Calculated properties

[r²SCAN + spin-orbit coupling] Co₉FeTa₂ (P4/mmm, no. 123): m_orb(Ta) for M ∥ c = -0.003 Bohr magnetons, m_orb(Fe) for M ∥ c = 0.058 Bohr magnetons, orbital magnetic moment of tantalum with spins along the a axis = -0.007 Bohr magnetons, orbital magnetic moment of iron with spins along the a axis = 0.051 Bohr magnetons
[r²SCAN + spin-orbit coupling] VSr₃Si₂O₈ (P3̄m1, no. 164): orbital moment per V atom for M ∥ [0.50 1 0.01] = -0.025 Bohr magnetons
[r²SCAN + spin-orbit coupling] Fe₃LaSi₂ (P6₃/mmc, no. 194): m_orb(La) for M ∥ c = -0.010 Bohr magnetons, m_orb(Si) for M ∥ c = -0.002 Bohr magnetons, orbital magnetic moment of lanthanum with spins along the a axis = -0.017 Bohr magnetons, orbital magnetic moment of silicon with spins along the a axis = -0.002 Bohr magnetons
[r²SCAN + spin-orbit coupling] NiFeSrAs₂ (I4̄m2, no. 119): m_orb(Fe) for M ∥ c = 0.046 Bohr magnetons, orbital magnetic moment of iron with spins along [110] = 0.065 Bohr magnetons, orbital magnetic moment of nickel with spins along [110] = -0.006 Bohr magnetons
[r²SCAN + spin-orbit coupling] Li3BiMnO6 (C2): orbital moment per Mn atom for M ∥ [0.30 0.02 1] = -0.016 Bohr magnetons, orbital moment per Mn atom for M ∥ [0.27 1 −0.09] = -0.015 Bohr magnetons
[r²SCAN + spin-orbit coupling] PtCo₂V₂ (P4/mbm, no. 127): m_orb(Co) for M ∥ c = 0.019 Bohr magnetons, orbital magnetic moment of cobalt with spins along [110] = 0.022 Bohr magnetons
[r²SCAN + spin-orbit coupling] IrRh₂Cr (Ama2, no. 40): orbital moment per Cr atom for M ∥ [1 0.19 0] = 0.035 Bohr magnetons, orbital moment per Ir atom for M ∥ [1 0.19 0] = 0.041 Bohr magnetons, m_orb(Ir) for M ∥ c = 0.026 Bohr magnetons
[r²SCAN + spin-orbit coupling] Ni₂MnLa₂ (Immm, no. 71): orbital magnetic moment of lanthanum with spins along [1 0 3̄] = -0.003 Bohr magnetons, orbital magnetic moment of manganese with spins along [1 0 3̄] = 0.010 Bohr magnetons, orbital moment per La atom for M ∥ [1 0 0.09] = -0.003 Bohr magnetons, orbital moment per Mn atom for M ∥ [1 0 0.09] = -0.006 Bohr magnetons
[r²SCAN + spin-orbit coupling] AlPtRhNi (I4̄m2, no. 119): orbital magnetic moment of aluminum with spins along the a axis = -0.002 Bohr magnetons
[r²SCAN + spin-orbit coupling] HfTiCo2Ir2Ga2 (P-4m2): m_orb(Co) for M ∥ c = 0.038 Bohr magnetons, m_orb(Ir) for M ∥ c = 0.023 Bohr magnetons, orbital magnetic moment of cobalt with spins along the a axis = 0.037 Bohr magnetons, orbital magnetic moment of iridium with spins along the a axis = 0.007 Bohr magnetons
[r²SCAN + spin-orbit coupling] MnNi9Sn2 (P4/mmm): m_orb(Mn) for M ∥ c = 0.014 Bohr magnetons, orbital magnetic moment of manganese with spins along the a axis = 0.016 Bohr magnetons
[r²SCAN + spin-orbit coupling] Cr₂AsSe (P6̄m2, no. 187): m_orb(Cr) for M ∥ c = -0.007 Bohr magnetons, m_orb(As) for M ∥ c = 0.006 Bohr magnetons, m_orb(Se) for M ∥ c = 0.008 Bohr magnetons, orbital magnetic moment of chromium with spins along the a axis = -0.006 Bohr magnetons, orbital magnetic moment of arsenic with spins along the a axis = 0.007 Bohr magnetons
[r²SCAN + spin-orbit coupling] Al₇Fe₅Sc (Imm2, no. 44): m_orb(Sc) for M ∥ c = -0.007 Bohr magnetons, orbital magnetic moment of scandium with spins along the a axis = -0.014 Bohr magnetons
[r²SCAN + spin-orbit coupling] Pt₈Ni (I4/mmm, no. 139): orbital magnetic moment of nickel with spins along the a axis = 0.008 Bohr magnetons, orbital moment per Ni atom for M ∥ [0 1 −0.45] = 0.014 Bohr magnetons
[r²SCAN + spin-orbit coupling] Ni₁₄MnGe (P4/mmm, no. 123): m_orb(Mn) for M ∥ c = 0.014 Bohr magnetons, orbital magnetic moment of manganese with spins along the a axis = 0.016 Bohr magnetons
[r²SCAN + spin-orbit coupling] Sn₃CoFe₂ (Cmmm, no. 65): orbital magnetic moment of iron with spins along the b axis = 0.070 Bohr magnetons